Simulation summary

Compound & System & Method & Remark & Result \\
\hline
clean monoclinic HfO$_2$(001) slab & surface Hf atom (bonded to 6 O, and to C of the adsorbate; 0.8 Å below the adsorbate-free surface's top heavy atom) beside reacted AlMe3 (split into C2H6Al (on Hf and O) and CH3 (on Hf)), surface coverage 0.95 nm⁻² & PBEsol ΔSCF on r²SCAN+rVV10 geometries & its lab check passed, but had no case like this; the surface is metastable, as it has a lower form; other products may be lower; less sure for a transition metal in a compound & Hf 4f7/2 BE shift from the substrate signal 0.06 eV \\
α-cristobalite SiO$_2$(101) with 4.9 Q³ silanols/nm² & Hf atom (in C7H20HfN3; bonded to 3 N, and to 2 O of the surface) of the adsorbed product of the step O-Hf(NEtMe)3* + MeNH2 → O-Hf(NHMe)(NEtMe)2* + HNEtMe (earlier: Hf(NEtMe)4 binds at O-H and loses NEtMe as HNEtMe), surface coverage 0.61 nm⁻² & HSE06 ΔSCF on r²SCAN+rVV10 geometries & not checked against measurements; the product may have lower forms; less sure for a transition metal in a compound & chemical shift of the Hf 4f7/2 binding energy relative to hafnium bonded to 4 nitrogen atoms in gaseous tetrakis(ethylmethylamido)hafnium 0.86 eV \\
hydroxylated monoclinic ZrO$_2$ ($\bar{1}$11) facet with 4.5 μ-OH groups per nm² & Hf atom (in C7H11HfN; bonded to N and 5 C, and to 2 O of the surface) of the adsorbed product of the step O-H* + O-Hf(C5H5)(NMe2)2* → (O)2Hf(C5H5)(NMe2)* + HNMe2 (earlier: HfCp(NMe2)3 binds at O-H and loses NMe2 as HNMe2), surface coverage 0.75 nm⁻² & HSE06 ΔSCF on r²SCAN+rVV10 geometries & not checked against measurements; the product may have lower forms; less sure for a transition metal in a compound & Hf 4f7/2 core-level shift relative to Hf bonded to 3 N and 5 C in gas-phase HfCp(NMe2)3 0.06 eV \\
Si(111), with one OH on each top Si atom & Hf atom (in Cl3Hf; bonded to 3 Cl, and to 3 O of the surface) of the adsorbed product of the step O-H* + HfCl4 → O-HfCl3* + HCl, coverage 0.87 per nm² & r²SCAN ΔSCF on r²SCAN+rVV10 geometries & not checked against measurements; an idealized termination; the product may have lower forms; less sure, as electrons probably drifted into a level that the hole pulls down; less sure for a transition metal in a compound & ΔE$_B$(Hf 4f7/2) relative to Hf bound to 4 Cl in HfCl$_4$(g) -2.91 eV; Hf 4f7/2 core-level shift minus its initial-state part, relative to Hf bonded to 4 Cl in gas-phase HfCl$_4$ -1.49 eV \\
clean (001)-oriented C54 TiSi$_2$ surface & Hf atom (bonded to 3 N and 2 C, and to 2 Si of the surface) of intact adsorbed HfCp(NMe2)3, surface coverage 0.64 nm⁻² & PBEsol ΔSCF on r²SCAN+rVV10 geometries & not checked against measurements; the thin slab distorts; the surface is metastable, as it has a lower form; partly dissociated, with a bond stretched by over 18%; less sure for a transition metal in a compound & core-level Hf 4f7/2 binding-energy shift (relative to Hf bonded to 3 N and 5 C in gaseous HfCp(NMe2)3, after adding the adsorbate-free surface's work function) -0.97 eV \\
clean Mo(110) & Hf atom (bonded to 4 Cl, and to 4 Mo of the surface) of intact adsorbed HfCl4, surface coverage 0.89 nm⁻² & r²SCAN ΔSCF on r²SCAN+rVV10 geometries & not checked against measurements; less sure for a transition metal in a compound & Hf 4f7/2 CLS relative to Hf coordinated to 4 Cl in an isolated HfCl$_4$ molecule, with the pre-adsorption surface work function added -4.44 eV; initial-state Hf 4f7/2 binding energy shift (vs. Hf bound to 4 Cl in gaseous HfCl$_4$, work function of the adsorbate-free surface added) -1.13 eV; core-hole screening part of ΔE$_B$(Hf 4f7/2) relative to Hf coordinated by 4 Cl in HfCl$_4$(g), with the adsorbate-free work function Φ added -3.31 eV \\
β-Si$_3$N$_4$(0001) slab terminated by 6.0 NH$_2$ and 6.0 NH per square nanometer of surface & Hf atom (in ClH7HfN3Si; bonded to 3 N, and to 4 N of the surface) of the adsorbed product of the step Hf-N-H* + SiH2Cl2 → Hf-N-SiH2Cl* + HCl (earlier: HfCl4 binds at N-H and loses Cl as HCl, then NH3 replaces the grafted group's Cl with NH2, releasing HCl (three times)), surface coverage 0.67 nm⁻² & HSE06 ΔSCF on r²SCAN+rVV10 geometries & not checked against measurements; the product may have lower forms; less sure for a transition metal in a compound & ΔE$_B$(Hf 4f7/2) relative to Hf bound to 4 Cl in HfCl$_4$(g) -4.98 eV \\
clean α-Al$_2$O$_3$(0001) & Hf atom (in Cl3Hf; bonded to 3 Cl, and to 3 O of the surface) of the adsorbed product of the step HfCl4 → HfCl3* + Cl*, surface coverage 0.73 nm⁻² & PBEsol ΔSCF on r²SCAN+rVV10 geometries & not checked against measurements; the product may have lower forms; less sure for a transition metal in a compound & ΔE$_B$(Hf 4f7/2) relative to Hf bound to 4 Cl in HfCl$_4$(g) -1.88 eV \\
bare (100)-oriented germanium surface with asymmetric dimers in a primitive (2×2) pattern & Hf atom (in Cl3Hf; bonded to 3 Cl, and to 2 Ge of the surface) of the adsorbed product of the step HfCl4 → HfCl3* + Cl*, surface coverage 0.78 nm⁻² & PBEsol ΔSCF on r²SCAN+rVV10 geometries & not checked against measurements; the product may have lower forms; less sure, as electrons probably drifted into a level that the hole pulls down; less sure for a transition metal in a compound & ΔE$_B$(Hf 4f7/2) relative to Hf bound to 4 Cl in HfCl$_4$(g) -2.86 eV \\
0.25 ML O(fcc)/Ir(111)-(2×2) & Hf atom (bonded to 4 I, and to O and 2 Ir of the surface) of intact adsorbed HfI4, surface coverage 0.98 nm⁻² & RPBE ΔSCF on r²SCAN+rVV10 geometries & not checked against measurements; partly dissociated, with a bond stretched by over 18%; at best metastable, as a reacted form is lower; a bond of the surface opens; less sure for a transition metal in a compound & Hf 4f7/2 CLS relative to Hf coordinated to 4 I in an isolated HfI$_4$ molecule, with the pre-adsorption surface work function added -2.46 eV \\
bare W(110) & Hf atom (bonded to 4 I, and to 4 W of the surface) of intact adsorbed HfI4, coverage 0.88 per nm² & r²SCAN ΔSCF on r²SCAN+rVV10 geometries & not checked against measurements; partly dissociated, with a bond stretched by over 18%; less sure for a transition metal in a compound & Hf 4f7/2 CLS relative to Hf coordinated to 4 I in an isolated HfI$_4$ molecule, with the pre-adsorption surface work function added -3.37 eV; initial-state Hf 4f7/2 binding energy shift (vs. Hf bound to 4 I in gaseous HfI$_4$, work function of the adsorbate-free surface added) -0.85 eV; core-hole screening part of ΔE$_B$(Hf 4f7/2) relative to Hf coordinated by 4 I in HfI$_4$(g), with the adsorbate-free work function Φ added -2.52 eV \\
AlN(10$\bar{1}$0) surface with every topmost Al capped by one NH$_2$ and every topmost N by one H & Hf atom (in C6H18HfN3; bonded to 3 N, and to 2 N of the surface) of the adsorbed product of the step N-H* + Hf(NMe2)4 → N-Hf(NMe2)3* + HNMe2, surface coverage 1.08 nm⁻² & PBEsol ΔSCF on r²SCAN+rVV10 geometries & not checked against measurements; the product may have lower forms; less sure for a transition metal in a compound & Hf 4f7/2 binding energy shift relative to Hf bonded to 4 N in gas-phase Hf(NMe2)4 -1.21 eV \\
OH/4H-SiC(0001) (1 OH on every top-layer Si) & Hf atom (in Cl3Hf; bonded to 3 Cl, and to 3 O of the surface) of the adsorbed product of the step O-H* + HfCl4 → O-HfCl3* + HCl, surface coverage 1.02 nm⁻² & HSE06 ΔSCF on r²SCAN+rVV10 geometries & not checked against measurements; an idealized termination; the product may have lower forms; less sure for a transition metal in a compound & ΔE$_B$(Hf 4f7/2) relative to Hf bound to 4 Cl in HfCl$_4$(g) -2.47 eV \\
hydroxyl-covered MgO(111) bearing 13.1 bridge-bonded OH per nm² & Hf atom (in Cl3Hf; bonded to 3 Cl, and to 3 O of the surface) of the adsorbed product of the step O-H* + HfCl4 → O-HfCl3* + HCl, surface coverage 1.09 nm⁻² & HSE06 ΔSCF on r²SCAN+rVV10 geometries & not checked against measurements; the product may have lower forms; less sure for a transition metal in a compound & ΔE$_B$(Hf 4f7/2) relative to Hf bound to 4 Cl in HfCl$_4$(g) -4.89 eV \\